compound & symmetry & functional & lowest ω_opt(Γ) (< 0 if imaginary) [cm-1] \\
\hline
Nb2HfN3 & C2/m & PET-MAD-S 1.6 (machine-learned potential) & -130.6 \\